Simulation summary

| crystal | system | theory | remark | Bader charge on the attacked S atom [e] | Bader charge on the leaving S atom [e] |
|---|---|---|---|---|---|
| amorphous GeS2 | reaction S-S + H2 → S-H + H-S of one molecule with one S-S bond, at one 2.05 Å bond picked for a low transition state and as typical, with the attacked S bonded to 1 S and 1 Ge, and the leaving S to 1 S and 1 Ge at an angle of 100° to the bond, before the molecule comes | r²SCAN+rVV10 | a learned potential made the glass | -0.31 | -0.32 |